Ca4LuO(BO3)3 (space group Cm) / r2SCAN, of the electrons alone, at long wavelengths / optical birefringence: 0.037 / RI: 1.743
orthorhombic aluminum vanadium molybdenum oxide AlVMoO7 (space group Pnma, no. 62) / r2SCAN, of the electrons alone, at long wavelengths / optical birefringence: 0.229 / RI: 1.850
monoclinic B3 La1 O6 (space group C2/c, no. 15) / HSE06, of the electrons alone, at long wavelengths / optical birefringence: 0.098 / RI: 1.739 [experiment: refractive index = 1.662 (monoclinic, single crystal, at 589 nm, least principal value)]
monoclinic barium lanthanum tantalum oxide Ba2LaTaO6 (space group C2/m, no. 12) / HSE06, of the electrons alone, at long wavelengths / optical birefringence: 0.016 / RI: 2.020